We ran DFT (PBEsol) on the band of the bend of SiH bonded to three Si (2 modes per cell) at the reacting site before the step Si-H* + HfCl4 → Si-HfCl3* + HCl on H-passivated Si(111) surface with one H bonded to each top-layer Si (supercell cross-section 1.2 nm²) (remark: not checked against measurements) and found that its infrared intensity (per cell, field normal to the surface) is 0.0 km/mol. We ran DFT (PBEsol) on the band of the antisymmetric C-H stretch of CH3 bonded to N (the highest in wavenumber of 3 such; one mode per cell) at the reacting site after the step O-H* + O-Hf(C5H5)(NMe2)2* → (O)2Hf(C5H5)(NMe2)* + HNMe2 (earlier: HfCp(NMe2)3 binds at O-H and loses NMe2 as HNMe2) on amorphous SiO2 surface model (OH coverage = 4.1 nm⁻²) (supercell cross-section 1.5 nm²) (remark: not checked against measurements; one small patch, and a learned potential made the glass; the product may have lower forms; rough, from few k-points) and found that its infrared intensity (per cell, summed over both in-plane directions) is 3.2 km/mol.